Calculated properties

compound & space group & system & method & remark & substitution energy [eV] \\
\hline
iron trifluoride & #141 & Co_Fe, on 1 of 8 sublattice sites & GAM & doubtful: it includes the strain energy of another functional's geometry & 3.07 \\
LuPdAs & P31m & Ni substituting for Pd, 1 in 9 & PBEsol & - & 0.61 \\
MgAg2SnSe4 & #82 & Pb_Sn, on 1 of 4 sublattice sites & r2SCAN+SOC & doubtful: it includes the strain energy of another functional's geometry & 0.85 \\
Sc4CSn2 & I4/mmm & N substituting for C, 1 in 5 & SevenNet-0 (machine-learned potential) & - & -2.11 \\
wolframite-type indium tantalate & - & Mo_Ta, on 1 of 4 sublattice sites & r2SCAN & - & 4.15 \\
Mg4NbRh5 & P4/mmm & V substituting for Nb, 1 in 4 & SevenNet-0 (machine-learned potential) & - & 0.41 \\
fergusonite yttrium niobate & #15 & Sr_Nb, on 1 of 4 sublattice sites & r2SCAN & - & 8.18 \\
Sr3Pt4Al4 & #121 & Ge_Al, on 1 of 12 sublattice sites & mBEEF & doubtful: it includes the strain energy of another functional's geometry & 0.23 \\